{"formula": "cubic I6 Li1 Rb2 Sb1", "sg": "Fm-3m", "xc": "LDA", "average volume per atom [Å3/atom]": 38}
{"formula": "trigonal Bi1 Cl1 Ru1", "sg": "P3m1", "xc": "rev-vdW-DF2", "average volume per atom [Å3/atom]": 23}
{"formula": "cubic Co1 Sb1 Zr1", "sg": "F-43m", "case": "constrained to the ZrCoBi lattice", "xc": "WC", "effective mass of electrons [m₀]": 1.84}
{"formula": "InGa2Al2N5", "sg": "R3m", "xc": "PBEsol", "effective mass of electrons [m₀]": 0.18}
{"formula": "hexagonal tin dioxide", "sg": "P6_322", "xc": "PBE", "theoretical minimum direct band gap [eV]": 2.184, "expt.": "SnO2 (P42/mnm): band gap = 3.5 eV (approximate)"}
{"formula": "Fe9Pt2Ni", "sg": "P4/mmm", "xc": "r2SCAN", "magnetic moment per atom [μ_B/atom]": 2.3}
{"formula": "monoclinic ordered Mg0.2Zn0.8O", "sg": "C2/m", "case": "under uniaxial strain of +2.25% in the [001] direction", "xc": "r2SCAN", "remark": "doubtful", "harmonic average of the effective mass of holes over crystal directions [m₀]": 0.901}
{"formula": "rhombohedral Hf1 Li8 O6", "sg": "R-3", "xc": "PBEsol", "lattice parameter a [Å]": 5.442, "unit-cell edge length c [Å]": 15.35, "mass density [g/cm^3]": 4.175, "average nearest-neighbor distance [Å]": 1.924, "min. Li–1NN distance [Å]": 1.875, "distance from Li to its farthest first-shell neighbor [Å]": 2.619}
{"formula": "Heusler TiNi2Al", "xc": "BLYP", "enthalpy of formation [eV atom⁻¹]": -0.6}
{"formula": "monoclinic ordered Sn0.3Ge0.7", "sg": "Cm", "xc": "PBE", "average volume per atom [Å3/atom]": 27}
{"formula": "trigonal magnesium phosphide", "sg": "P-3m1", "xc": "PBEsol", "harmonic average of the effective mass of holes over crystal directions [m₀]": 0.294, "Hill shear modulus [GPa]": 30.03, "modulus of elasticity (Hill average) [GPa]": 77.85, "single-crystal elastic constant C11 [GPa]": 117.1, "single-crystal elastic constant C12 [GPa]": 54.84}
{"formula": "monoclinic ordered Sn0.5Ge0.5O2", "sg": "P2/c", "case": "ε_biax = -1.2% in the (100) plane", "xc": "r2SCAN", "theoretical minimum direct band gap [eV]": 2.580}